Mg3Mn2(CN2)5 (C2/m)
functional: HSE06 hybrid DFT
theoretical least direct gap: 4.07 eV